Simulation summary

lone iron adatom on suspended monolayer graphene with a subnanometre pore of one missing C6 ring, its 6 rim atoms replaced by oxygen, relaxed adsorption geometry
functional: r²SCAN+rVV10
remark: this method missed its lab check
out-of-plane distance from the center plane of the sheet: 0.08 angstrom

one Hf atom on free-standing pristine monolayer 1H-MoTe2, where it lands
functional: r²SCAN+rVV10
remark: this method missed its lab check
out-of-plane distance from the center plane of the sheet: 3.56 angstrom

one molybdenum atom on an unsupported 1H-MoS2 monolayer with two neighbouring columns of sulfur removed, relaxed adsorption geometry
functional: r²SCAN+rVV10
remark: this method missed its lab check
out-of-plane distance from the center plane of the sheet: 1.55 angstrom

lone Mg atom on a substrate-free pristine GaSe single layer, at the lowest-energy site
functional: r²SCAN+rVV10
out-of-plane distance from the center plane of the sheet: 1.75 angstrom
Mg Bader charge: 1.61 e
Hirshfeld spin population of Mg, N↑ − N↓: 0.00 μB
total magnetisation: 0 μB
nearest-neighbor Mg–Se distance: 2.44 angstrom
nearest-neighbor Mg–Ga distance: 2.66 angstrom

one Ta atom on a perfect, vacancy-free 1T-PtSe2 ML sheet (freestanding), at the top of the penetration barrier
functional: r²SCAN+rVV10
out-of-plane distance from the center plane of the sheet: 0.02 angstrom
Ta Bader charge: 1.81 e
Hirshfeld spin population of Ta, N↑ − N↓: 0.27 μB
total magnetisation: 1 μB
nearest-neighbor Ta–Se distance: 2.42 angstrom
nearest-neighbor Ta–Pt distance: 2.46 angstrom

one Cu atom on a free-standing trigonal-prismatic (1H) MoSe2 monolayer lacking one Se atom in the upper face and the Se atom directly beneath it, relaxed adsorption geometry
functional: r²SCAN+rVV10
remark: this method missed its lab check
out-of-plane distance from the center plane of the sheet: 1.94 angstrom

one Li atom on free-standing graphene with a single C vacancy, at 6% biaxial tension, where it lands
functional: r²SCAN+rVV10
remark: this method missed its lab check
out-of-plane distance from the center plane of the sheet: 1.27 angstrom

isolated F atom on free-standing pristine single-layer 1H-WS2, at the landing position
functional: r²SCAN+rVV10
vertical distance from the central plane of the sheet: 3.28 angstrom
Bader charge q on the F atom: -0.53 e
magnetic moment in the PAW sphere of F: 0.29 μB
shortest guest–sheet F–S distance: 1.88 angstrom
maximum displacement of the membrane atoms: 0.04 angstrom
total magnetization: 1 μB

one Al atom on free-standing graphene with a single C vacancy, at 4% biaxial tension, at the transition state for passing through
functional: r²SCAN+rVV10
out-of-plane distance from the center plane of the sheet: 0.00 angstrom
Al Bader charge: 2.37 e
Hirshfeld spin population of Al, N↑ − N↓: 0.08 μB
total magnetisation: 1 μB
nearest-neighbor Al–C distance: 1.78 angstrom
E_def(sheet): 0.65 eV

one Sr atom on a free-standing h-BN monolayer with a four-atom vacancy (one B atom plus its three nearest neighbors removed), at the top of the penetration barrier
functional: r²SCAN+rVV10
out-of-plane distance from the center plane of the sheet: 0.00 angstrom
Sr Bader charge: 1.32 e
Hirshfeld spin population of Sr, N↑ − N↓: 0.34 μB
total magnetisation: 2 μB
nearest-neighbor Sr–B distance: 2.45 angstrom
nearest-neighbor Sr–N distance: 2.63 angstrom

one Na atom on unsupported 1H-MoS2 monolayer at 2% biaxial tensile strain with a closest pair of S vacancies split between the two faces, relaxed adsorption geometry
functional: r²SCAN+rVV10
remark: this method missed its lab check
out-of-plane distance from the center plane of the sheet: 2.83 angstrom

one Ni atom on free-standing monolayer 1H-MoS2 with O in place of both S atoms of one column, at the transition state for passing through
functional: r²SCAN+rVV10
out-of-plane distance from the center plane of the sheet: 0.25 angstrom
Ni Bader charge: 0.28 e
Hirshfeld spin population of Ni, N↑ − N↓: 0.69 μB
total magnetisation: 2 μB
nearest-neighbor Ni–S distance: 2.14 angstrom
nearest-neighbor Ni–Mo distance: 2.30 angstrom

one Pt adatom on free-standing graphene with an alternating N,O rim-substituted divacancy (4 substituted sites), at the lowest-energy site
functional: r²SCAN+rVV10
out-of-plane distance from the center plane of the sheet: 0.00 angstrom
Pt Bader charge: 0.92 e
Hirshfeld spin population of Pt, N↑ − N↓: 0.00 μB
total magnetisation: 0 μB
nearest-neighbor Pt–N distance: 1.95 angstrom
nearest-neighbor Pt–O distance: 1.97 angstrom

one gallium atom on an unsupported 1H-MoS2 monolayer with two neighbouring columns of sulfur removed, at the top of the penetration barrier
functional: r²SCAN+rVV10
out-of-plane distance from the center plane of the sheet: 0.00 angstrom
Ga Bader charge: 0.40 e
Hirshfeld spin population of Ga, N↑ − N↓: 0.09 μB
total magnetisation: 1 μB
nearest-neighbor Ga–Mo distance: 2.32 angstrom
E_def(sheet): 1.58 eV

one Ne atom on free-standing pristine monolayer 1T-PtSe2, physically adsorbed
functional: r²SCAN+rVV10
vertical distance from the central plane of the sheet: 4.16 angstrom
Bader charge q on the Ne atom: -0.01 e
shortest guest–sheet Ne–Se distance: 3.51 angstrom
maximum displacement of the membrane atoms: 0.00 angstrom
total magnetization: 0.00 μB

one V atom on free-standing pristine monolayer InSe, at the transition state for passing through
functional: r²SCAN+rVV10
remark: the highest hop lies on one face, not in the crossing
out-of-plane distance from the center plane of the sheet: 4.30 angstrom
V Bader charge: 0.74 e
nearest-neighbor V–Se distance: 2.55 angstrom
E_def(sheet): 0.16 eV

Ca adatom on freestanding h-BN monolayer with a one-ring, six-atom pore, 6 rim atoms each bonded to one H, at the top of the penetration barrier
functional: r²SCAN+rVV10
out-of-plane distance from the center plane of the sheet: 0.00 angstrom
Ca Bader charge: 1.21 e
Hirshfeld spin population of Ca, N↑ − N↓: 0.08 μB
total magnetisation: 0 μB
nearest-neighbor Ca–H distance: 2.10 angstrom
nearest-neighbor Ca–B distance: 2.39 angstrom

single Ti atom on free-standing graphene with a V4 pore formed by removing a C atom together with its three nearest neighbours, 6 rim atoms each capped by one H, relaxed adsorption geometry
functional: r²SCAN+rVV10
remark: this method missed its lab check
out-of-plane distance from the center plane of the sheet: 1.25 angstrom

Ru single atom + V_Se(top) + V_Se(bottom), nearest pair, in free-standing 1T-PtSe2 monolayer, at the top of the penetration barrier
functional: r²SCAN+rVV10
out-of-plane distance from the center plane of the sheet: 0.83 angstrom
Ru Bader charge: 0.44 e
Hirshfeld spin population of Ru, N↑ − N↓: 1.86 μB
total magnetisation: 2 μB
nearest-neighbor Ru–Pt distance: 2.42 angstrom
nearest-neighbor Ru–Se distance: 2.61 angstrom

free-standing h-BN monolayer with one B vacancy and one Pt adatom, at 4% biaxial tensile strain, relaxed adsorption geometry
functional: r²SCAN+rVV10
remark: this method missed its lab check
out-of-plane distance from the center plane of the sheet: 0.90 angstrom

one In atom on a perfect, vacancy-free 1T-ZrS2 ML sheet (freestanding), relaxed adsorption geometry
functional: r²SCAN+rVV10
remark: this method missed its lab check
out-of-plane distance from the center plane of the sheet: 3.45 angstrom

single Ru atom on freestanding monolayer 1H-WS2 with a V_W defect, at the lowest-energy site
functional: r²SCAN+rVV10
out-of-plane distance from the center plane of the sheet: 0.00 angstrom
Ru Bader charge: 0.66 e
Hirshfeld spin population of Ru, N↑ − N↓: 0.60 μB
total magnetisation: 2 μB
nearest-neighbor Ru–S distance: 2.37 angstrom
nearest-neighbor Ru–W distance: 3.06 angstrom

one Ti atom on unsupported 1H-MoS2 monolayer at 2% biaxial tensile strain with a closest pair of S vacancies split between the two faces, at the top of the penetration barrier
functional: r²SCAN+rVV10
out-of-plane distance from the center plane of the sheet: 0.50 angstrom
Ti Bader charge: 0.89 e
Hirshfeld spin population of Ti, N↑ − N↓: 0.24 μB
total magnetisation: 0 μB
nearest-neighbor Ti–Mo distance: 2.18 angstrom
nearest-neighbor Ti–S distance: 2.52 angstrom

one Al atom on free-standing pristine monolayer h-BN, at 6% biaxial tension, where it lands
functional: r²SCAN+rVV10
remark: this method missed its lab check
out-of-plane distance from the center plane of the sheet: 2.24 angstrom

one Se atom on substrate-free graphene with a hexagonal six-vacancy cluster and N_C substitutions at its 6 rim sites, at the landing position
functional: r²SCAN+rVV10
vertical distance from the central plane of the sheet: 0.07 angstrom
Bader charge q on the Se atom: 0.63 e
magnetic moment in the PAW sphere of Se: 0.33 μB
shortest guest–sheet Se–N distance: 1.92 angstrom
maximum displacement of the membrane atoms: 0.10 angstrom
total magnetization: 0.99 μB

Na adatom on freestanding h-BN (monolayer) with a four-atom pore, made by removing one N and its three neighbours, with all 6 rim atoms replaced by O, relaxed adsorption geometry
functional: r²SCAN+rVV10
remark: this method missed its lab check
out-of-plane distance from the center plane of the sheet: 0.01 angstrom

one Ne atom on free-standing pristine monolayer 1H-WS2, in its well within the opening
functional: r²SCAN+rVV10
vertical distance from the central plane of the sheet: 0.00 angstrom
Bader charge q on the Ne atom: -0.11 e
shortest guest–sheet Ne–W distance: 2.12 angstrom
average in-plane displacement of the opening's nearest atoms away from the guest: 0.29 angstrom
maximum displacement of the membrane atoms: 0.29 angstrom
total magnetization: 0.00 μB

single cobalt atom on free-standing graphene with a V6 hexavacancy (one ring), relaxed adsorption geometry
functional: r²SCAN+rVV10
remark: this method missed its lab check
out-of-plane distance from the center plane of the sheet: 0.00 angstrom

lone Ti atom on a substrate-free pristine GaS single layer, relaxed adsorption geometry
functional: r²SCAN+rVV10
remark: this method missed its lab check
out-of-plane distance from the center plane of the sheet: 3.86 angstrom

one Ag atom on free-standing monolayer 1H-MoS2 with a vacancy of one Mo and all its six S neighbours, where it lands
functional: r²SCAN+rVV10
remark: this method missed its lab check
out-of-plane distance from the center plane of the sheet: 0.00 angstrom

lone Na atom on a substrate-free pristine GaSe single layer, at the top of the penetration barrier
functional: r²SCAN+rVV10
out-of-plane distance from the center plane of the sheet: 1.80 angstrom
Na Bader charge: 0.82 e
Hirshfeld spin population of Na, N↑ − N↓: 0.03 μB
total magnetisation: 1 μB
nearest-neighbor Na–Se distance: 2.52 angstrom
nearest-neighbor Na–Ga distance: 2.62 angstrom

one Ru atom on free-standing monolayer 1H-WSe2 with two Se vacancies, one in each face and as close as they can be, where it lands
functional: r²SCAN+rVV10
remark: this method missed its lab check
out-of-plane distance from the center plane of the sheet: 1.97 angstrom